Calculations on the (1 1 1) surface of cubic Zn3Mo in #221 (t_film = 8.8 Å) with DFT-HSE06 (remark: doubtful: it includes the strain energy of another functional's geometry) yield a γ_surf of 2.08 J/m².
With DFT (LDA), we obtain for the (110) surface of FePtCu2 in P4mm (3.8 Å film) (remark: doubtful: it includes the strain energy of another functional's geometry) a γ_surf of 2.60 J/m².
Calculations on the (1 0 0) surface of orthorhombic IrTa in #51 (t_film = 6.9 Å) with DFT-PBEsol yield a γ_surf of 2.77 J/m².
Calculations on the (11-20) surface of rhombohedral PdSe in #160 (t_film = 21.2 Å) with PET-MAD-S 1.6 (machine-learned potential) yield a γ_surf of 0.35 J/m².